A neutral B vacancy in MgB2N2 in R-3m was studied in r2SCAN+rVV10 with the RPA's correction, where its B vacancy formation energy with RPA correction equals 2.52 eV.